Y2ScZn3 (P-3m1) by r²SCAN → dip position in the reflection spectrum 400 nm, R$_{min}$ at the reflectivity dip 45 %
ZrRhIrZn (No. 216) by r²SCAN → dip position in the reflection spectrum 440 nm, R$_{min}$ at the reflectivity dip 36 %
CrSeS (No. 160) by r2SCAN+rVV10 → dip position in the reflection spectrum 700 nm, R$_{min}$ at the reflectivity dip 25 %
Zr$_6$CoGe$_2$ (No. 189) by r²SCAN → dip position in the reflection spectrum 410 nm, R$_{min}$ at the reflectivity dip 44 %
Y$_2$P (No. 166) by r2SCAN+rVV10 → dip position in the reflection spectrum 570 nm, R$_{min}$ at the reflectivity dip 26 %
Fr$_2$NaHgF$_6$ (No. 225) by r²SCAN → dip position in the reflection spectrum 390 nm, R$_{min}$ at the reflectivity dip 0.0 %
In3BiTe (P21/m) by r2SCAN+rVV10 → dip position in the reflection spectrum 450 nm, R$_{min}$ at the reflectivity dip 57 %
Ca$_2$MgAg$_3$Al$_4$ (No. 115) by r²SCAN → dip position in the reflection spectrum 480 nm, R$_{min}$ at the reflectivity dip 46 %
Pd$_6$ZnSb$_2$ (No. 189) by r²SCAN → dip position in the reflection spectrum 720 nm, R$_{min}$ at the reflectivity dip 52 %
La$_2$NiGa$_3$ (No. 69) by r²SCAN → dip position in the reflection spectrum 600 nm, R$_{min}$ at the reflectivity dip 43 %
YSc$_2$HfRh$_4$ (No. 166) by r²SCAN → dip position in the reflection spectrum 420 nm, R$_{min}$ at the reflectivity dip 31 %
Ca$_3$Zn$_2$Sb$_4$ (No. 12) by r2SCAN+rVV10 → dip position in the reflection spectrum 540 nm, R$_{min}$ at the reflectivity dip 39 %
MgAu$_8$ (No. 139) by r²SCAN → dip position in the reflection spectrum 440 nm, R$_{min}$ at the reflectivity dip 42 %
Y$_3$Ga$_3$AlGe$_2$ (No. 189) by r²SCAN → dip position in the reflection spectrum 450 nm, R$_{min}$ at the reflectivity dip 55 %
Ca4PdAg2 (R-3m) by r²SCAN → dip position in the reflection spectrum 440 nm, R$_{min}$ at the reflectivity dip 46 %
Y$_5$CSe$_4$ (No. 139) by r²SCAN → dip position in the reflection spectrum 390 nm, R$_{min}$ at the reflectivity dip 19 %
ScCu$_2$Ga (No. 194) by r²SCAN → dip position in the reflection spectrum 670 nm, R$_{min}$ at the reflectivity dip 36 %
Ta$_2$Nb$_5$ (No. 166) by r²SCAN → dip position in the reflection spectrum 590 nm, R$_{min}$ at the reflectivity dip 49 %
Y$_4$PtSe$_3$ (No. 139) by r²SCAN → dip position in the reflection spectrum 490 nm, R$_{min}$ at the reflectivity dip 24 %
HfRuSb (F-43m) by r²SCAN → dip position in the reflection spectrum 570 nm, R$_{min}$ at the reflectivity dip 21 %
YGeS (No. 129) by r²SCAN → dip position in the reflection spectrum 430 nm, R$_{min}$ at the reflectivity dip 29 %
Y$_6$SbS$_5$ (No. 12) by r²SCAN → dip position in the reflection spectrum 490 nm, R$_{min}$ at the reflectivity dip 13 %
ScMgCo (No. 107) by r²SCAN → dip position in the reflection spectrum 470 nm, R$_{min}$ at the reflectivity dip 44 %
Ru$_4$AuAl$_5$ (No. 123) by r²SCAN → dip position in the reflection spectrum 630 nm, R$_{min}$ at the reflectivity dip 38 %
SrPt2InSn (P4/nmm) by r²SCAN → dip position in the reflection spectrum 620 nm, R$_{min}$ at the reflectivity dip 57 %
SrCa$_2$Au$_3$ (No. 65) by r²SCAN → dip position in the reflection spectrum 490 nm, R$_{min}$ at the reflectivity dip 28 %
MgHf$_2$ZrN (No. 123) by r²SCAN → dip position in the reflection spectrum 550 nm, R$_{min}$ at the reflectivity dip 47 %
SrRhIrP2 (I-4m2) by r²SCAN → dip position in the reflection spectrum 520 nm, R$_{min}$ at the reflectivity dip 34 %
Ti$_2$Pd$_2$Au (No. 63) by r²SCAN → dip position in the reflection spectrum 410 nm, R$_{min}$ at the reflectivity dip 45 %
Mo$_5$SiB$_2$ T2 phase by r²SCAN → dip position in the reflection spectrum 400 nm, R$_{min}$ at the reflectivity dip 45 %
YCoP (I41md) by r²SCAN → dip position in the reflection spectrum 400 nm, R$_{min}$ at the reflectivity dip 23 %
BaPtSn2 (R-3m) by r²SCAN → dip position in the reflection spectrum 520 nm, R$_{min}$ at the reflectivity dip 36 %